[HSE06 hybrid DFT] B8 barium monoxide, -2.4% uniaxial strain parallel to [1-100]: calculated smallest direct gap = 3.828 eV, energy relative to the unstrained cell = 2.874 meV/atom, uniaxial stress, positive in tension = -1.853 GPa; vs measured: unstrained BaO (NaCl type, Fm-3m): smallest direct gap 3.98 eV (single crystal, 2 K, direct gap at X point)
[HLE17] Al3PSb2 (P3m1): calculated smallest direct gap = 0.868 eV
[evGW@r2SCAN] RbSc2Cl7 (#65), ε_biax = +3% in the (001) plane, all other strains zero: calculated smallest direct gap = 6.684 eV
[HSE06 hybrid DFT] BePbS2 (#26): calculated smallest direct gap = 2.382 eV
[r2SCAN meta-GGA] ordered In0.4Ga0.4Al0.2N (#44): calculated smallest direct gap = 1.050 eV
[HSEsol] SnCl3 (#12), under 6 GPa (remark: doubtful: the cells may differ in a second way, such as a distortion that only some of them made, so their differences needn't come from the stated change): calculated smallest direct gap = 2.685 eV
[GGA-PBEsol] CdHfO3 (Cmcm), on the lattice of CaHfO3: calculated smallest direct gap = 2.473 eV
[HSE06 hybrid DFT] Ba2CN2BrI (Cm), at 1.5 GPa: calculated smallest direct gap = 5.093 eV